Calculated properties

DFT-HSE06 gives Mg2TeSe (space group R3m) a computed least direct gap of 2.63 eV. DFT-HSE06 predicts that Al3ScN4 (space group Amm2) has a computed least direct gap of 4.38 eV. DFT-r2SCAN gives chalcopyrite-type BeSiP2 a computed least direct gap of 1.47 eV. DFT-HSE06 gives PbSrO2 (space group C2/c) a computed least direct gap of 2.16 eV and a computed band gap with spin-orbit coupling of 2.10 eV. DFT-HSE06 predicts that arsenenic acid (space group P21/c) has a computed least direct gap of 6.07 eV, a density of 3.05 g/cm³ and an energy above competing phases of 11 meV/atom. DFT-HSE06 gives ZrPtSn (space group F-43m) a computed least direct gap of 2.17 eV and a computed band gap with spin-orbit coupling of 1.19 eV. r2SCAN+U predicts that MnCaF6 (space group R-3) has a computed least direct gap of 3.89 eV. DFT-HSE06 gives AgInGeS4 (space group I-4) a computed least direct gap of 2.83 eV. DFT-HSE06 predicts that Li2SrSiO4 (space group P3121) has a computed least direct gap of 6.68 eV. r2SCAN+rVV10 gives Ba3ZnO4 (space group Pnma) a computed least direct gap of 3.46 eV. DFT-HSE06 predicts that Au2PtMgO4 (space group P2/m) has a computed least direct gap of 1.57 eV, a computed band gap with spin-orbit coupling of 0.83 eV, a density of 11.03 g/cm³ and an energy above competing phases of -10 meV/atom. DFT-HSE06 predicts that Mo2Ta2O11 (space group R-3m) has a computed least direct gap of 4.06 eV and a computed band gap with spin-orbit coupling of 3.94 eV. HSE06+D3 gives In3CuSb2Te2 (space group P-4m2) a computed least direct gap of 0.72 eV, a computed band gap with spin-orbit coupling of 0.48 eV, a density of 6.04 g/cm³ and an energy above competing phases of 14 meV/atom. HSE06+D3 gives CeSCl (space group Pbca) a computed least direct gap of 3.00 eV, a density of 4.41 g/cm³ and an energy above competing phases of 30 meV/atom. When it is measured, the density is 4.33 g/cm³ (orthorhombic, α-CeSI type, X-ray density, X-ray powder diffraction). DFT-HSE06 predicts that MnCs2Te2 (space group Ibam) has a computed least direct gap of 3.35 eV. DFT-HSE06 predicts that GaIn3O6 (space group R-3) has a computed least direct gap of 3.08 eV and a computed band gap with spin-orbit coupling of 3.00 eV.